Computed values

Task: estimate the ωB97X-D3(BJ) result for the reactant complex of the gas-phase ligand exchange Ti(N(CH3)2)2Cl2 + SiH3N(CH3)2 → Ti(N(CH3)2)3Cl + SiH3Cl (singlet spin state).
Answer: scissile Ti–Cl bond distance 2.31 Å, MBO(Ti–Cl) for the bond broken during the reaction 0.93, scissile Si–N bond distance 1.78 Å, MBO(Si–N) for the bond broken during the reaction 0.88, r_Ti–N (bond formed during the reaction) 2.44 Å and Ti–N Mayer BO (bond made in the reaction) 0.25